Simulation summary

beta-Si3N4 (P63/m), C on N's site next to a vacancy of N, charge +1, spin 1/2, on the N site with 3 Si at a mean 1.74 Å and the N site with 3 Si at a mean 1.74 Å, about C1 symmetry, nucleus: N with 3 Si at 1.72 to 1.74 Å, 2.8 Å from the atom with the most spin
functional: HSE
remark: this charge is never the stable one
¹⁴N isotropic hyperfine coupling constant: 6.66 MHz
¹⁴N dipolar HFCC A<sub>dip</sub> (A∥ = A<sub>iso</sub> + 2A_dip): 1.45 MHz
¹⁴N NQCC: -2.12 MHz
asymmetry parameter of the electric-field-gradient (EFG) tensor: 0.31
integrated spin magnetization in the atom's Voronoi volume: 0.026 electrons
s-orbital spin population in the atom's PAW sphere: 0.003 electrons

orthorhombic disilicon dinitride oxide (Cmc2<sub>1</sub>, orthorhombic), H–O complex (H<sub>i</sub>–O<sub>N</sub>), charge +1, spin 1/2, about C1 symmetry, nucleus: N with 3 Si at 1.72 to 1.73 Å, 2.52 Å from the atom with the most spin
functional: PBEsol on HSE06 geometries
remark: this charge is never the stable one
¹⁴N isotropic hyperfine coupling constant: 6.09 MHz
¹⁴N dipolar HFCC A<sub>dip</sub> (A∥ = A<sub>iso</sub> + 2A_dip): 2.22 MHz
¹⁴N NQCC: -2.01 MHz
integrated spin magnetization in the atom's Voronoi volume: 0.038 electrons

gallium nitride, N antisite on the Ga site (N<sub>Ga</sub>), charge +1, spin 1/2, about C3v symmetry, nucleus: N with 3 Ga at 1.87 Å, 2.5 Å from the atom with the most spin
functional: HSE
¹⁴N isotropic hyperfine coupling constant: 31.1 MHz
¹⁴N dipolar HFCC A<sub>dip</sub> (A∥ = A<sub>iso</sub> + 2A_dip): 10.2 MHz
¹⁴N NQCC: -0.69 MHz
asymmetry parameter of the electric-field-gradient (EFG) tensor: 0.00
integrated spin magnetization in the atom's Voronoi volume: 0.203 electrons
s-orbital spin population in the atom's PAW sphere: 0.013 electrons

wurtzite AlN (P63mc), vacancy of Al next to interstitial H, charge -1, spin 1/2, about Cs symmetry, nucleus: N with 4 Al at 1.89 to 1.93 Å, 2.87 Å from the atom with the most spin, mean of 2 alike
functional: r2SCAN on HSE06 geometries
remark: in a test radical the isotropic part was over 25% off the all-electron value
¹⁴N isotropic hyperfine coupling constant: 4.58 MHz
¹⁴N dipolar HFCC A<sub>dip</sub> (A∥ = A<sub>iso</sub> + 2A_dip): 2.19 MHz

low quartz (silica), N–B complex (N<sub>O</sub>–B<sub>Si</sub>), charge -1, spin 1/2, about C1 symmetry, nucleus: N with 1 B at 1.53 Å and 1 Si at 1.69 Å, part of the defect and with the most spin
functional: DD-PBE0 on HSE06 geometries
¹⁴N isotropic hyperfine coupling constant: 29.5 MHz
¹⁴N dipolar HFCC A<sub>dip</sub> (A∥ = A<sub>iso</sub> + 2A_dip): 40.4 MHz
¹⁴N NQCC: 5.81 MHz
integrated spin magnetization in the atom's Voronoi volume: 0.893 electrons